Calculated properties

Calculations on orthorhombic GaSc₂B₂P₄N (space group #44) with DFT (PBEsol) yield a ΔE_f of -0.59 eV per atom.
With DFT (LDA), we obtain for rhombohedral Ru₂RhAl₄ (space group #166) (remark: doubtful: it includes the strain energy of another functional's geometry) a ΔE_f of -0.61 eV per atom.
With DFT (LDA), we obtain for tetragonal PdNiIn₄ (space group #123) (remark: doubtful: it includes the strain energy of another functional's geometry) a ΔE_f of -0.30 eV per atom.
With DFT (r2SCAN), we obtain for tetragonal BaCaCo₂Si₂ (space group #99) a ΔE_f of -0.45 eV per atom.
Calculations on tetragonal Pb₅CdSe₃S₃ (space group #123) with SOGGA yield a ΔE_f of -0.48 eV per atom.
With vdW-DF2, we obtain for monoclinic Zr₄Pt₄SiGe₃ (space group #6) (remark: doubtful: it includes the strain energy of another functional's geometry) a ΔE_f of -0.73 eV per atom.
With RPA@r2SCAN, we obtain for RhCu5 (space group C2/m) a ΔE_f of 0.01 eV per atom.
With DFT (LDA), we obtain for cubic TaRh (space group #221) a ΔE_f of -0.23 eV per atom.
With DFT (LDA), we obtain for Pd4Al (space group I4/m) (remark: doubtful: it includes the strain energy of another functional's geometry) a ΔE_f of -0.51 eV per atom.
With vdW-DF, we obtain for tetragonal Sc₄MgZnGa₂ (space group #123) (remark: doubtful: it includes the strain energy of another functional's geometry) a ΔE_f of -0.41 eV per atom.
Calculations on CoAg7 (space group Fm-3m) with DFT (r2SCAN) (remark: not the ground state) yield a ΔE_f of 0.14 eV per atom.
With DFT (PBEsol), we obtain for orthorhombic MgTi₃Ir₂NiIn₂ (space group #38) a ΔE_f of -0.45 eV per atom.
Calculations on Cu4AgAl5 (space group P4/mmm) with AM05 yield a ΔE_f of -0.13 eV per atom.
With MACE-MPA-0 (machine-learned potential), we obtain for orthorhombic Cd₂ZnHgTe₄ (space group #25) a ΔE_f of -0.41 eV per atom.
With DFT (PBEsol), we obtain for monoclinic Ca₂IrAlO₆ (space group #12) (remark: doubtful) a ΔE_f of -2.34 eV per atom.
With DFT (LDA), we obtain for BaAgP (space group P63/mmc) a ΔE_f of -0.82 eV per atom.
Calculations on monoclinic VCrP₈ (space group #5) with MS-PBEl (remark: doubtful: it includes the strain energy of another functional's geometry) yield a ΔE_f of -0.29 eV per atom.
Calculations on cubic Zr₃Rh (space group #223) with DFT (LDA) yield a ΔE_f of -0.38 eV per atom.
Calculations on orthorhombic Lu₃Sc₃Al₂N (space group #42) with DFT (r2SCAN) yield a ΔE_f of -0.70 eV per atom.
With DFT (PBEsol), we obtain for hexagonal TlErS₂ (space group #194) a ΔE_f of -1.40 eV per atom.
With SOGGA, we obtain for monoclinic Ge₅Se₅S (space group #8) a ΔE_f of -0.24 eV per atom.
Calculations on hexagonal Co₄ZnGaN₂ (space group #187) with r2SCAN+rVV10 yield a ΔE_f of 0.02 eV per atom.
With PET-OMat-S (machine-learned potential), we obtain for Co3Ni (space group P63/mmc) a ΔE_f of -0.02 eV per atom.
Calculations on Ge7Si5 (space group Pm) with DFT (r2SCAN) yield a ΔE_f of 0.01 eV per atom.